defect complex of an oxygen vacancy and an added sulfur atom near the a-Al2O3/a-InGa3Zn2O8 heterointerface, 0.3 Å into the amorphous InGa3Zn2O8 from interface 1 by HSE06 (remark: one site in one model; includes a wider rearrangement of the stack; a lower structure may be missing; an unsure charge correction; not checked against measurements) → passivation reaction energy (negative if exothermic) exchanging atoms with orthorhombic S8 (Fermi level at mid-gap of amorphous InGa3Zn2O8) 0.13 eV, passivation energy by reaction with H2S and release of H2, negative if exothermic, Fermi level at midgap of amorphous InGa3Zn2O8 0.56 eV